Computed values

NiCu₂Al in F4̄3m was studied in DFT-PBEsol, where its average volume per atom equals 11.6 Å³ per atom.

The (101̄0) surface plane of WAl₅ in P6₃22 (t_film = 12.6 Å) was studied in DFT (r2SCAN) (remark: doubtful: it includes the strain energy of another functional's geometry), where its surface formation energy equals 2.22 J/m2.

Si₂GeSn in R3m was studied in DFT (r2SCAN), where its lattice constant a equals 4.085 Å and its lattice parameter c equals 20.09 Å.

The point defect Te(S)⁰ in Zn₃SSeTe in P3m1 (pure-element reservoirs, 24-atom supercell) was studied in DFT (r2SCAN) (remark: doubtful: it includes the strain energy of another functional's geometry), where its defect formation enthalpy ΔHf equals 0.90 eV.

CdMgGa₄O₈ in F4̄3m was studied in SevenNet-0 (machine-learned potential), where its formation enthalpy equals -1.90 eV atom⁻¹.

The (001) surface plane of RuNi₂Cu₂ in C2/m (t_film = 4.1 Å) was studied in DFT-PBEsol, where its near-Fermi-level density of states (DOS, window half-width ≈ 0.2 eV) equals 1.075 states/eV per atom, its degree of spin polarisation around EF equals 7.39 % and its largest single-site spin moment (m_max) equals 0.661 Bohr magnetons.

The (110) surface plane of orthorhombic tridymite (SiO₂) in C222₁ (t_film = 13.1 Å) was studied in MACE-MPA-0 (machine-learned potential), where its surface formation energy equals 1.69 J/m2. As measured, SiO2 (phase not stated) has a mean surface energy of 0.307 J/m² (silica).

Within DFT-PBE, the (101̄1) surface plane of rhombohedral Ni₃S₂ (t_film = 8.1 Å) is found to have a near-Fermi-level density of states (DOS, window half-width ≈ 0.2 eV) of 0.604 states/eV per atom.

Within LAK, ScInN₂ in P4/mmm is found to have an average volume per atom of 12.4 Å³ per atom.

K₃RbPd₆Te₈ in C2 was studied in WC, where its electron effective mass equals 0.46 m_0.

Within revPBE, LiFeAs in P4/nmm is found to have a near-Fermi-level density of states (DOS, window half-width ≈ 0.4 eV) of 0.576 states/eV per atom, a degree of spin polarisation around EF of -30.10 % and a largest single-site spin moment (m_max) of 0.347 Bohr magnetons.

Within DFT-PBE, the point defect Ru(Ir) in face-centered cubic Ir (site fraction 1/27) is found to have a lattice constant a of 3.869 Å, an average distance from the dopant site to its 12 nearest neighbors of 2.721 Å and a volume change per atom of -0.228 %.

InAlSb₂ in P4̄m2 was studied in DFT-PBEsol, where its lattice constant a equals 4.487 Å and its lattice parameter c equals 6.323 Å.

Within LDA+U, Sc2InCu3O6 in C2/m (remark: doubtful) is found to have a mh* (harmonic average over directions) of 1.753 m_0.

A (110)-oriented film of Al₂Cu (thickness ≈ 12 Å, Pt substituted for the outermost Al) was studied in DFT-PBEsol, where its near-Fermi-level density of states (DOS, window half-width ≈ 0.2 eV) equals 0.318 states/eV per atom.

TiSnSe₄ in Imma was studied in DFT-PBEsol, where its near-Fermi-level density of states (DOS, window half-width ≈ 0.4 eV) equals 0.378 states/eV per atom.